Simulation summary

formula  system  theory  remark  segregation energy from a substitutional site in bulk Cu (negative if bound) [eV]
Co at the Σ13 (431)[-111] symmetric tilt grain boundary in fcc Cu  substituting for Cu 1.6 Å from the boundary plane, one solute atom per 0.98 nm²  r2SCAN  this method missed its lab check  0.00